First-principles data

TASK run on CaIrSn (100) (space group No. 129), 4.4 Å thick film finished: work function = 2.94 eV
DFT (PBEsol) run on Hf5In2, slab model of the (100) surface, approx. thickness: 13 Å, orientation: {211} (parent cubic basis), substitution: Sc for outermost Hf finished: work function = 3.35 eV
DFT (PBEsol) run on MoRhP (space group Pnma), (010) surface, 5.8 Å film finished: work function = 4.83 eV
hybrid DFT (HSE06) run on Ba2Cu3BiO6 (space group P4/mmm), (101) surface, 11.0 Å film finished: work function = 3.76 eV
DFT (LDA) run on UAsS (100) (space group No. 139), 5.7 Å thick film finished: work function = 4.31 eV
r2SCAN+SOC run on PtCuAl (110) (space group No. 216), 6.1 Å thick film finished: work function = 4.57 eV
DFT (r2SCAN) run on TiAl2 (space group Pmmn), (010) surface, 9.4 Å film finished: work function = 3.99 eV
r2SCAN+D3(BJ) run on MnV2S6 (space group No. 12), 2D slab, layer count 2 (remark: doubtful) finished: work function = 5.62 eV
DFT (PBEsol) run on CaFePN (100) (space group No. 129), 5.4 Å thick film finished: work function = 3.65 eV
r2SCAN+rVV10 run on CrMn3Te8 (space group No. 166), 2D slab, 1L nanosheet finished: work function = 5.02 eV
WC run on Hf2Pt2GaBi (space group I-42d), (110) surface, 6.7 Å film finished: work function = 4.23 eV
optB88-vdW run on Ti2VN3 (010) (space group No. 11), 7.4 Å thick film finished: work function = 3.38 eV
DFT (r2SCAN) run on Ta2Te2Se, neutral Vac_{Se} defect in a sheet, supercell of 30 atoms (remark: doubtful) finished: work function = 4.68 eV
DFT (PBEsol) run on ordered W0.5Mo0.5 (100) (space group No. 129), 4.4 Å thick film finished: work function = 4.54 eV
SOGGA run on nickel disulphide (100) (space group No. 58), 13.6 Å thick film finished: work function = 5.07 eV
DFT (PBEsol) run on RuCu, slab model of the (11-20) surface, around 8 angstroms thick, outermost ruthenium swapped out for manganese finished: work function = 4.21 eV
hybrid DFT (HSE06) run on Ti2PtNi2 (100) (space group No. 127), 6.7 Å thick film finished: work function = 3.82 eV
DFT (LDA) run on ScTi2Ga4 (101) (space group No. 139), 4.2 Å thick film finished: work function = 4.49 eV
hybrid DFT (HSE06) run on Sn5Se4 (space group P21/c), (010) surface, 5.7 Å film finished: work function = 4.60 eV
r2SCAN+SOC run on TiAuAl (11-20) (space group No. 187), 4.3 Å thick film finished: work function = 4.65 eV
DFT (PBEsol) run on Au5CuBi4, slab model of the (110) surface, approximately 12 Å thick finished: work function = 4.34 eV
DFT (PBEsol) run on ZrCuAl (space group P-6m2), (11-20) surface, 8.4 Å film finished: work function = 4.29 eV
DFT (r2SCAN) run on half-Heusler MgCuSb (space group F-43m), (110) surface, 10.9 Å film finished: work function = 4.01 eV
HISS run on Fe4ZnGa (110) (space group No. 12), 3.5 Å thick film finished: work function = 3.47 eV